Simulation summary

* Cu20Ge19O30 (space group P2/m): DFT (r2SCAN) average volume per atom 10.8 Å³/atom
* NaPSi (space group R3m, rhombohedral): DFT-PBE average volume per atom 21.1 Å³/atom
* Mo3O6(BO3)2 (space group Cm): DFT (r2SCAN) average volume per atom 14.0 Å³/atom
* BaHOs₄P₄ (space group Amm2, orthorhombic), no spin: DFT (r2SCAN) average volume per atom 20.4 Å³/atom
* MgSb₂Se₄ (space group Fd3̄m, cubic): r2SCAN+rVV10 average volume per atom 28.0 Å³/atom
* BeLi₂S₄Si (space group I4̄2m, tetragonal): DFT (r2SCAN) average volume per atom 17.6 Å³/atom
* B₂CoLuRh₂ (space group Cmmm, orthorhombic): r2SCAN+rVV10 average volume per atom 11.9 Å³/atom
* GeN₃Ta (space group C2/m, monoclinic): DFT (r2SCAN) average volume per atom 11.6 Å³/atom
* BiNaS₂ (space group R3̄m, rhombohedral): r2SCAN+rVV10 average volume per atom 23.5 Å³/atom
* O₂Rb₆Te (space group P3̄1m, trigonal): r2SCAN+rVV10 average volume per atom 37.6 Å³/atom
* Th2IrC2 (space group I4/mmm): vdW-DF3-opt2 average volume per atom 17.9 Å³/atom
* Os₂TiV (space group Fm3̄m, cubic): DFT-PBE average volume per atom 14.3 Å³/atom
* Ge₈Rh₃Ru₃ (space group C2, monoclinic): DFT (r2SCAN) average volume per atom 15.8 Å³/atom
* CdNi₃Zn₂ (space group P4/mmm, tetragonal): DFT (r2SCAN) average volume per atom 12.6 Å³/atom
* BaSrHg (space group I4mm): DFT (r2SCAN) average volume per atom 42.0 Å³/atom
* BaO₆PbTi₂ (space group Amm2, orthorhombic): DFT (r2SCAN) average volume per atom 12.8 Å³/atom